At the r2SCAN+rVV10 level, Rb2Cu2MnTe4 in C2/m shows a mean Bader charge (Rb) of 0.78 e, a mean Bader charge (Cu) of 0.08 e, a mean Bader charge (Mn) of 0.90 e and a mean Bader charge (Te) of -0.66 e.

At the r2SCAN meta-GGA level, SrMgZn17 in R3m shows an electrons per atom (filled shells, Zn 3d) of 10 and a band centre from the Fermi level (filled shells, Zn 3d) of -7.80 eV.

At the r2SCAN meta-GGA level, VMoMn4 in C2 shows a states at the Fermi level per eV per atom of its element (V 3d) of 0.98, a states at the Fermi level per eV per atom of its element (Mo 4d) of 0.85 and a states at the Fermi level per eV per atom of its element (Mn 3d) of 0.54.

According to r2SCAN meta-GGA, Mg2Pd4SnSb in R-3m has a colour CIELAB (L*) of 62, a colour CIELAB (a*) of -1, a colour CIELAB (b*) of -15 and a colour CIELAB (C*) of 15.

According to r2SCAN meta-GGA, TiCuP2 in P4/nmm has a shear modulus of 71.7 GPa, a Young's modulus of 183 GPa, a Poisson ratio of 0.28, a density of 5.30 g/cm³, a hydrostatic bulk modulus of 137 GPa and a universal anisotropy index of 0.05.

According to r2SCAN meta-GGA, ScRuPdGa in F-43m has an electrons per atom (filled shells, Sc 3d) of 1.8, a band centre from the Fermi level (filled shells, Sc 3d) of -2.80 eV, an electrons per atom (filled shells, Ru 4d) of 7.6, a band centre from the Fermi level (filled shells, Ru 4d) of -2.15 eV, an electrons per atom (filled shells, Pd 4d) of 9.2 and a band centre from the Fermi level (filled shells, Pd 4d) of -4.18 eV.

According to r2SCAN meta-GGA, HfMnAu4 in P4/mmm has a bulk modulus of 149 GPa.

According to r2SCAN meta-GGA, CsBiO2 in C2/c has an electrons per atom (filled shells, Cs 5p) of 5.9, a band centre from the valence band top (filled shells, Cs 5p) of -7.49 eV, an electrons per atom (filled shells, Bi 6s) of 1.5, a band centre from the valence band top (filled shells, Bi 6s) of -8.50 eV, an electrons per atom (filled shells, Bi 6p) of 1.6 and a band centre from the valence band top (filled shells, Bi 6p) of -2.84 eV.

At the r2SCAN meta-GGA level, YPd3Ag2 in Cmmm shows a unscreened plasma energy of free electrons of 4.87 eV, a least unscreened plasma energy over polarisations of 4.12 eV, a lowest plasmon of 8.09 eV, a sunlight absorbed by an opaque piece of 45 %, a daylight through a 10 nm film of 30 % and a width of hyperbolic range of 0.00 eV.

At the r2SCAN+rVV10 level, C8H5F3O2 in P21/c shows a mean Bader charge (C) of 0.43 e, a mean Bader charge (H) of 0.21 e, a mean Bader charge (O) of -1.24 e and a mean Bader charge (F) of -0.68 e.

According to r2SCAN+rVV10 shifted to the HSE06 gap, Rb2AgSnBr5 in Cmc21 has a refractive index at 589 nm (along a) of 2.09, a refractive index at 589 nm (along b) of 2.13 and a refractive index at 589 nm (along c) of 2.04.

According to r2SCAN+rVV10, Na2MnHf2Se6 in C2/m has an electrons per atom (filled shells, Mn 3d) of 5.3, a band centre from the valence band top (filled shells, Mn 3d) of -2.78 eV, an electrons per atom (filled shells, Hf 5d) of 2.6, an electrons per atom (filled shells, Se 4p) of 4.8 and a band centre from the valence band top (filled shells, Se 4p) of -2.62 eV.

According to r2SCAN meta-GGA, VMnPd6 in P4/mmm has a states at the Fermi level per eV per atom of its element (V 3d) of 1.04, a states at the Fermi level per eV per atom of its element (Mn 3d) of 0.13 and a states at the Fermi level per eV per atom of its element (Pd 4d) of 0.59.

According to r2SCAN meta-GGA, CaAuZnGe2 in I-4m2 has a quadrupole coupling size (Zn) of 8.61 MHz, a highest NQR line (Zn) of 2.58 MHz, a field gradient Vzz (Ge) of 3.82 ×10²¹ V/m², a field gradient's asymmetry (Ge) of 0.88, a quadrupole coupling size (Ge) of 18.1 MHz and a highest NQR line (Ge) of 2.82 MHz.

According to r2SCAN meta-GGA, Ta2NiAl in P4mm has a states at the Fermi level of 0.56 per eV per atom.

According to HSE06 hybrid DFT, BaLaCuRuO6 in P1 has a calculated band gap of 2.49 eV.

At the r2SCAN meta-GGA level, TiRhGe in Pnma shows an interband ε2 (3 eV) of 14 and an interband ε2 (5 eV) of 10.

According to r2SCAN+rVV10, Sr2SeS in R-3m has a mean Bader basin volume (Sr) of 19.2 Å³, a mean Bader basin volume (Se) of 40.2 Å³ and a mean Bader basin volume (S) of 36.5 Å³.

At the HSE06 hybrid DFT level, PbAl2S4 in Cccm shows a calculated band gap of 3.48 eV.

At the r2SCAN+rVV10 level, LaIn3Bi2 in C2/c shows a formation energy of -0.37 eV/atom.

At the r2SCAN meta-GGA level, Ce8TiS17 in C2/m shows an energy above hull of 13 meV/atom, a cohesive energy of 5.40 eV/atom and a density of 4.77 g/cm³.

According to r2SCAN+rVV10, Cs2Y2ZrSe6 in C2/m has a nearest neighbours (Zr–Se) of 2.72 Å, a nearest neighbours (Y–Se) of 2.85 Å and a nearest neighbours (Cs–Se) of 3.55 Å.

At the r2SCAN meta-GGA level, RaSiH6 in R-3m shows a quadrupole coupling size (H) of 0.069 MHz and a highest NQR line (H) of 0.055 MHz.

At the r2SCAN+rVV10 level, Y8GeBi3Te4 in R-3m shows an interband ε2 (0.5 eV) of 1.9, an interband ε2 (0.75 eV) of 1.6, an interband ε2 (1 eV) of 1.3, an interband ε2 (1.25 eV) of 2.0, an interband ε2 (1.5 eV) of 4.8 and an interband ε2 (2 eV) of 8.4.

According to r2SCAN meta-GGA, Ac3Cu2AlO9 in P-3m1 has a mean Bader charge (Cu) of 1.41 e, a mean Bader charge (Al) of 2.58 e, a mean Bader charge (Ac) of 2.29 e and a mean Bader charge (O) of -1.36 e.

According to r2SCAN meta-GGA, Cr2MnRh6 in C2/m has a mean Bader charge (Cr) of 0.92 e, a mean Bader charge (Mn) of 0.71 e and a mean Bader charge (Rh) of -0.42 e.

At the r2SCAN meta-GGA level, TaNi2Zn in P4/mmm shows a shear modulus of 74.9 GPa, a Young's modulus of 199 GPa, a Poisson ratio of 0.33, a density of 11.8 g/cm³, a hydrostatic bulk modulus of 193 GPa and a universal anisotropy index of 1.1.

According to r2SCAN+U, NaLaFeWO6 in P21 has a mean spins with what they induce (Fe) of 4 μB.

According to r2SCAN meta-GGA, Au3Sb2 in P-3m1 has an absorption of a small sphere in water (400 to 700 nm) of 10 μm²/μm³ and an absorption of a small sphere in water (700 to 1350 nm) of 2.8 μm²/μm³.

According to r2SCAN + SOC, InIrSe3 in C2/m has a valence spin splitting of 0.00 meV, a valence spin splitting coefficient α of 0.00 eV Å, a conduction spin splitting of 0.00 meV and a conduction spin splitting coefficient α of 0.00 eV Å.

At the r2SCAN + SOC level, K3AgS2 in R-3c shows a valence spin splitting of 0.00 meV, a valence spin splitting coefficient α of 0.00 eV Å, a conduction spin splitting of 0.00 meV and a conduction spin splitting coefficient α of 0.00 eV Å.

At the r2SCAN meta-GGA level, CaLaCu2 in P21/m shows a permittivity at 633 nm (ε1) of -8.1 and a permittivity at 633 nm (ε2) of 13.